{"formula": "bulk diffusion of Cu in Rh", "xc": "DFT (PBEsol)", "remark": "the same calculation in r2SCAN missed its lab check", "substitutional copper energy relative to the most stable copper state there [eV]": 0.00, "energy of the Cu_Rh–V_Rh pair relative to the most stable Cu state there [eV]": 2.03}